Computed values

Q: What does r2SCAN give for I(i) in Ni2Al3 (space group P-3m1) (kick-out configuration with I on the Al site, in equilibrium with 1 bar I2, provided no compound precipitates) (remark: not checked against measurements; the lowest interstitial has a host atom off its site, which may take a high barrier to reach; in the undisturbed crystal it would dissolve less, bind to vacancies much more strongly and perhaps move faster)?
A: The log10 of the iodine solubility (atoms per host atom) at 100 °C is -64.8, the log10 of the iodine solubility (atoms per host atom) at 400 °C is -37.9 and the log10 of the iodine solubility (atoms per host atom) at 800 °C is -25.3.